Relaxed structures from a DFT study of CoCp2 adsorbed on hydroxylated hexagonal La2O3(0001), with 10.0 OH per nm²

They can include metastable forms and reference structures, such as a clean host or a free molecule. Learned potentials proposed many of the starting structures, and made any amorphous part.

A slab (C10CoH22La36O60, net moment 1 μB), relaxed in r2SCAN+rVV10 with the first 45 atoms held:
129
Lattice="11.7859 0 0 -5.893 10.2069 0 0 0 33" pbc="T T F"
O 1.963 1.134 5
O 5.891 1.134 5
O 9.82 1.134 5
O -0.001 4.536 5
O 3.927 4.536 5
O 7.856 4.536 5
O -1.966 7.938 5
O 1.963 7.938 5
O 5.891 7.938 5
La -0.001 2.267 5.603
La 3.928 2.267 5.603
La 7.856 2.267 5.603
La -1.965 5.67 5.603
La 1.963 5.67 5.603
La 5.892 5.67 5.603
La -3.93 9.072 5.603
La -0.001 9.072 5.603
La 3.928 9.072 5.603
O 3.926 0 7.106
O 7.855 0 7.106
O 11.784 0 7.106
O 1.962 3.402 7.106
O 5.891 3.402 7.106
O 9.82 3.402 7.106
O -0.002 6.805 7.106
O 3.926 6.805 7.106
O 7.855 6.805 7.106
La 1.96 1.131 8.585
La 5.888 1.131 8.585
La 9.817 1.131 8.585
La -0.005 4.533 8.585
La 3.924 4.533 8.585
La 7.853 4.533 8.585
La -1.969 7.936 8.585
La 1.96 7.936 8.585
La 5.888 7.936 8.585
O -0.004 2.265 9.241
O 3.924 2.265 9.241
O 7.853 2.265 9.241
O -1.968 5.668 9.241
O 1.96 5.668 9.241
O 5.889 5.668 9.241
O -3.933 9.07 9.241
O -0.004 9.07 9.241
O 3.924 9.07 9.241
O 5.878 1.052 11.01
O 1.892 1.158 11.036
O 9.887 1.18 11.049
O 5.885 7.931 10.96
O 3.971 4.567 11.106
O 7.781 4.572 11.077
O -1.91 7.88 11.121
O 1.941 7.911 11.13
O -0.003 4.56 11.261
La 3.904 2.214 11.675
La 7.848 2.223 11.69
La 5.884 5.777 11.73
La -3.96 9.074 11.737
La 0.001 9.078 11.663
La 3.989 9.11 11.748
La 0.002 2.246 11.797
La -2.066 5.632 11.752
La 2.043 5.649 11.753
O 5.835 2.78 13.214
O 6.036 9.859 13.222
O 2.461 3.179 13.315
O -4.03 7.141 13.305
O 4.05 7.258 13.298
O 3.628 0.131 13.408
O 8.13 0.273 13.41
O 9.169 3.272 13.354
H 5.886 3.65 13.685
O 0.04 8.681 14
O 1.741 5.805 14.139
O -1.656 5.864 14.12
O 5.855 5.193 14.244
O -0.109 2.34 14.345
La 1.926 1.28 14.688
La 5.9 7.809 14.713
La 5.889 0.785 14.784
La 3.685 4.577 14.848
La 8.072 4.745 14.836
La 9.611 1.443 14.866
La -2.001 8.023 14.907
La 2.094 7.997 14.919
La 0.004 4.625 15.151
O 4.145 2.251 15.707
O 7.404 2.512 15.735
O 4.263 9.388 15.683
O -4.157 9.418 15.911
O 3.897 6.592 16.249
O -3.872 6.713 16.337
O 0.082 6.882 16.276
O 1.869 3.543 16.4
O -1.931 3.718 16.379
O 1.601 9.886 16.439
H 3.898 2.314 16.634
H 3.988 9.236 16.594
O -1.18 9.656 16.561
H 7.492 2.319 16.674
H -4.083 8.847 16.684
H -0.087 0.55 17.007
H 0.83 9.718 17.002
H -1.917 10.1 16.989
H -0.041 7.312 17.127
H 3.893 6.55 17.209
H 9.757 3.487 17.307
H 8.016 6.512 17.272
H 1.737 3.482 17.35
H 9.069 0.734 17.73
C -0.467 0.993 17.918
H 5.802 7.791 18.019
C 9.926 1.105 18.287
H 3.243 7.979 18.879
C 0.328 1.528 18.968
H 1.407 1.562 18.994
C 5.49 8.095 19.009
C 4.128 8.16 19.472
C 9.883 1.617 19.599
Co 5.085 10.034 19.555
C -0.548 1.829 20.04
C 6.357 8.419 20.09
H -4.351 8.455 20.055
H 8.996 1.766 20.196
C 4.157 8.627 20.798
H -0.259 2.194 21.014
C 5.535 8.825 21.17
H 3.301 8.839 21.419
H 5.878 9.187 22.127

A slab (C10CoH22La36O60, net moment 1 μB), relaxed in r2SCAN+rVV10 with the first 45 atoms held:
129
Lattice="11.7859 0 0 -5.893 10.2069 0 0 0 33" pbc="T T F"
O 1.963 1.134 5
O 5.891 1.134 5
O 9.82 1.134 5
O -0.001 4.536 5
O 3.927 4.536 5
O 7.856 4.536 5
O -1.966 7.938 5
O 1.963 7.938 5
O 5.891 7.938 5
La -0.001 2.267 5.603
La 3.928 2.267 5.603
La 7.856 2.267 5.603
La -1.965 5.67 5.603
La 1.963 5.67 5.603
La 5.892 5.67 5.603
La -3.93 9.072 5.603
La -0.001 9.072 5.603
La 3.928 9.072 5.603
O 3.926 0 7.106
O 7.855 0 7.106
O 11.784 0 7.106
O 1.962 3.402 7.106
O 5.891 3.402 7.106
O 9.82 3.402 7.106
O -0.002 6.805 7.106
O 3.926 6.805 7.106
O 7.855 6.805 7.106
La 1.96 1.131 8.585
La 5.888 1.131 8.585
La 9.817 1.131 8.585
La -0.005 4.533 8.585
La 3.924 4.533 8.585
La 7.853 4.533 8.585
La -1.969 7.936 8.585
La 1.96 7.936 8.585
La 5.888 7.936 8.585
O -0.004 2.265 9.241
O 3.924 2.265 9.241
O 7.853 2.265 9.241
O -1.968 5.668 9.241
O 1.96 5.668 9.241
O 5.889 5.668 9.241
O -3.933 9.07 9.241
O -0.004 9.07 9.241
O 3.924 9.07 9.241
O 5.881 1.047 11.01
O 1.893 1.159 11.04
O 9.887 1.182 11.05
O 5.885 7.936 10.961
O 3.974 4.57 11.104
O 7.779 4.571 11.074
O -1.914 7.877 11.122
O 1.944 7.904 11.127
O -0.003 4.566 11.267
La 3.909 2.215 11.677
La 7.847 2.224 11.684
La 5.888 5.784 11.74
La -3.959 9.071 11.742
La 0.002 9.07 11.659
La 3.986 9.11 11.744
La 0.002 2.251 11.787
La -2.075 5.631 11.761
La 2.048 5.645 11.756
O 5.845 2.765 13.21
O 6.033 9.865 13.246
O 2.496 3.185 13.333
O -4.047 7.131 13.286
O 4.053 7.279 13.311
O 3.638 0.133 13.403
O 8.141 0.236 13.398
O 9.153 3.275 13.354
H 5.879 3.638 13.679
O 0.042 8.65 13.99
O -1.682 5.842 14.146
O 1.744 5.799 14.15
O 5.85 5.169 14.249
O -0.103 2.362 14.306
La 1.923 1.282 14.685
La 5.899 7.834 14.737
La 5.89 0.764 14.754
La 9.632 1.417 14.839
La 3.684 4.574 14.879
La 8.057 4.721 14.854
La -1.995 8.007 14.921
La 2.107 7.994 14.908
La 0.003 4.62 15.154
O 4.162 2.248 15.722
O 7.421 2.467 15.72
O 4.343 9.46 15.787
O -4.074 9.438 15.921
O 3.895 6.638 16.211
O 7.886 6.735 16.286
O 0.061 6.879 16.277
O 1.817 3.52 16.399
O -1.897 3.61 16.407
O 1.631 9.892 16.415
O -1.186 9.688 16.55
H 7.511 2.204 16.643
H 3.892 9.346 16.631
H 4.078 2.163 16.677
H -4.082 8.851 16.684
H 5.765 3.698 16.903
H -2.034 10.028 16.853
H 0.909 9.696 17.026
H -0.03 7.275 17.148
H 7.755 6.53 17.218
H 4.009 6.614 17.166
H 1.925 3.32 17.331
H -1.98 3.472 17.353
C 5.817 4.188 17.866
H 8.033 4.433 18.135
H 5.365 0.665 18.342
H 3.668 4.416 18.471
C 7.033 4.587 18.515
C 4.715 4.568 18.692
H 7.922 1.1 19.012
C 5.696 1.112 19.273
C 7.073 1.329 19.64
Co 5.986 3.137 19.621
C 6.689 5.093 19.784
C 5.252 5.063 19.9
H 3.798 1.441 20.402
C 4.875 1.486 20.366
H 7.373 5.431 20.547
H 4.689 5.383 20.764
C 7.092 1.907 20.92
C 5.725 2.059 21.349
H 7.963 2.233 21.467
H 5.41 2.493 22.287
